Simulation summary

crystal  system  method  remark  initial-state C 1s XPS shift produced by the defect at a single atomic site 1.1 Å from its center [eV]  initial-state Si 2p XPS shift produced by the defect at a single atomic site 1.7 Å from its center [eV]  initial-state C 1s XPS shift produced by the defect at a single atomic site 2.2 Å from its center [eV]  defect-induced ΔEB(Si 2p) (initial state, averaged over 2 atoms 2.3 Å from the defect center) [eV]  initial-state Si 2p XPS shift produced by the defect at a single atomic site 2.6 Å from its center [eV]  initial-state C 1s core-level shift (CLS) in binding energy due to the defect for a single atom at 2.7 Å from its centre (lower in value of 2 inequivalent sites there) [eV]
4H-SiC(11̄00)/SiO₂ interface structure  interstitial H (charge +1; 2.9 Å into the 4H-SiC from the interface; nearest its centre are H at 0.0 Å, C at 1.1 Å and Si at 1.7 Å) in a stack  PBEsol on HSE06 geometries  atoms' shifts narrowly missed their lab check; one small model of the interface  0.72  1.38  0.93  0.33  0.40  0.80